Computed values

| compound | system | method | remark | result |
|---|---|---|---|---|
| ZnTe (F-43m) with N on 6.25% of the Te sites (1.1×10²¹ cm⁻³) | periodic array of neutral dopants, at the undoped r2SCAN+rVV10 lattice, no spin-orbit coupling | LAK on r2SCAN geometries | not checked against measurements | energy of the L valley above the CBM (undoped) 0.256 eV |
| Zn-doped SiGe (F-43m, 7.3×10²⁰ cm⁻³, 3.12% of Si sites substituted) | ordered alloy, periodic array of neutral dopants, at the undoped r2SCAN lattice, no spin-orbit coupling | HSE06 on r2SCAN geometries | not checked against measurements | energy of the L valley above the CBM (undoped) 0.427 eV; doping-induced shift of the L valley relative to the conduction band edge 0.015 eV |